Computed values

Crystal; Symmetry; Theory; Result
trigonal Ir1 Ni2 Sc3; P-3m1; DFT-r2SCAN; energy of formation -0.70 eV/atom
rhombohedral Li8 Np1 S6; R-3; DFT-r2SCAN; "hole mass (in the ab plane) 9.7 m_e; hole mass (along c) 5.9 m_e"
tetragonal Rh5 Sb2 Y2; P4/mmm; DFT-r2SCAN; "colour CIELAB (L*) 81; colour CIELAB (a*) 0.00; colour CIELAB (b*) 3; colour CIELAB (C*) 3"
monoclinic Cl8 Cu2 Fr3; C2/m; r²SCAN+rVV10; net moment 0.00 μB/atom
hexagonal Al1 Nb1 Rh1; P6_3/mmc; DFT-r2SCAN; "field gradient Vzz (Al) 0.69 ×10²¹ V/m²; field gradient's asymmetry (Al) 0.00; quadrupole coupling size (Al) 2.44 MHz; highest NQR line (Al) 0.732 MHz"
monoclinic Ag1 Pd3 Te1; P2_1/m; DFT-r2SCAN; "states at the Fermi level per eV per atom of its element (Pd 4d) 0.28; states at the Fermi level per eV per atom of its element (Ag 4d) 0.052; states at the Fermi level per eV per atom of its element (Te 5s) 0.068; states at the Fermi level per eV per atom of its element (Te 5p) 0.41"
tetragonal In1 O8 P2 Sc1; I-4m2; DFT-HSE06; theoretical band gap 5.95 eV
orthorhombic Al3 Au5 Sr1; Cmcm; DFT-r2SCAN; "field gradient Vzz (Sr) 1.47 ×10²¹ V/m²; field gradient's asymmetry (Sr) 0.59; quadrupole coupling size (Sr) 10.9 MHz; highest NQR line (Sr) 1.76 MHz"
rhombohedral La2 O6 Sr1 Zr1; R3; DFT-r2SCAN; bulk modulus 110 GPa
LaTaNbGe2; I-4m2; DFT-r2SCAN; "mean Bader basin volume (La) 21.6 Å³; mean Bader basin volume (Ta) 19.1 Å³; mean Bader basin volume (Nb) 17.9 Å³; mean Bader basin volume (Ge) 22.7 Å³"
BaPdPt2; R-3m; DFT-r2SCAN; "reflectance (450 nm) 52 %; reflectance (550 nm) 57 %; reflectance (633 nm) 57 %; reflectance (650 nm) 56 %"
hexagonal Al3 Ca1 Pd2; P6/mmm; DFT-r2SCAN; "reflectance (450 nm) 44 %; reflectance (550 nm) 50 %; reflectance (633 nm) 58 %; reflectance (650 nm) 64 %"
NaPb2PuBr8; P-1; r²SCAN+U; "other spins edge below the valence band top 0.31 eV; other spins edge above the conduction band bottom 1.37 eV"
tetragonal Ca1 Li2 Pu1 S4; I-4m2; DFT-r2SCAN; "field gradient Vzz (Ca) 0.74 ×10²¹ V/m²; field gradient's asymmetry (Ca) 0.35; quadrupole coupling size (Ca) 0.734 MHz; highest NQR line (Ca) 0.155 MHz"
tetragonal Cu2 La4 N1; I4/mmm; DFT-r2SCAN; "nearest neighbours (La–N) 2.55 Å; nearest neighbours (La–Cu) 2.81 Å"
tetragonal Fe3 Ti2 Zr1; P4/mmm; DFT-r2SCAN; "reflectance (450 nm) 48 %; reflectance (550 nm) 50 %; reflectance (633 nm) 51 %; reflectance (650 nm) 51 %"
tetragonal Al1 Mo4 Nb5; P4/mmm; DFT-r2SCAN; bulk modulus 205 GPa
monoclinic Br3 Cl4 Cs8 F1; C2/m; r²SCAN+rVV10; "electrons per atom (filled shells, F 2p) 5.8; band centre from the valence band top (filled shells, F 2p) -0.59 eV"
Ba2MgAl; Cmcm; DFT-r2SCAN; energy of formation -0.17 eV/atom
rhombohedral Au4 Ca1 Mg2 Y1; R-3m; DFT-r2SCAN; "unscreened plasma energy of free electrons 6.04 eV; lowest plasmon 11.64 eV; plasmonic quality −ε1/ε2 at 633 nm 2.2; sunlight absorbed by an opaque piece 21 %; daylight through a 10 nm film 49 %; width of hyperbolic range 0.00 eV"
NbCo5; Cmmm; DFT-r2SCAN; "nearest neighbours (Co–Co) 2.42 Å; nearest neighbours (Nb–Co) 2.52 Å"
triclinic Mg1 O10 P2 V2; P1; r²SCAN+U; "bulk over shear modulus 1.85; longitudinal sound speed 7.44 km/s; transverse sound speed 4.17 km/s; mean sound speed 4.64 km/s; Debye temperature 615 K; minimum lattice thermal conductivity 1.7 W/(m K)"
tetragonal Pd1 Pt9 Ti2; P4/mmm; DFT-r2SCAN; "mean Bader basin volume (Ti) 8.7 Å³; mean Bader basin volume (Pd) 14.0 Å³; mean Bader basin volume (Pt) 16.6 Å³"
orthorhombic Ge4 Ir2 La3 Pt2; Immm; DFT-r2SCAN; resistivity times mean free path along worst axis 36.0 ×10⁻¹⁶ Ω m²
monoclinic Bi1 Pd1 Sb1; P2_1/m; r²SCAN+rVV10; resistivity times mean free path along worst axis 19.4 ×10⁻¹⁶ Ω m²
monoclinic Bi1 La6 Sn2 Te3; C2/m; r²SCAN+rVV10; volume 35.1 Å³/atom
triclinic P2 Rh1 Si3; P1; DFT-r2SCAN; "mean Bader basin volume (Rh) 18.6 Å³; mean Bader basin volume (Si) 12.1 Å³; mean Bader basin volume (P) 22.3 Å³"
triclinic Ca1 Fe1 O7 P2; P-1; r²SCAN+U; volume 12.3 Å³/atom
tetragonal Cl4 Cs2 Se1; I4/mmm; r²SCAN+rVV10; "electrons per atom (filled shells, Cs 5p) 6.0; band centre from the valence band top (filled shells, Cs 5p) -7.05 eV; electrons per atom (filled shells, Se 4p) 3.7; electrons per atom (filled shells, Cl 3p) 5.5; band centre from the valence band top (filled shells, Cl 3p) -2.30 eV"
rhombohedral Nb1 S6 Ti3; R-3; DFT-r2SCAN; resistivity times mean free path along worst axis 85.3 ×10⁻¹⁶ Ω m²
monoclinic Cl5 Fr1; C2/m; r²SCAN+rVV10; mean electron mass 0.57 m_e
Fe5Pt6Zn; C2/m; DFT-r2SCAN; "states at Fermi level with spin-orbit coupling 0.41 per eV per atom; cohesive energy with spin-orbit coupling 4.97 eV/atom"